Task: estimate the r2SCAN+rVV10 result for NaCo3O6 (C2/m).
Answer: bulk modulus K 83 GPa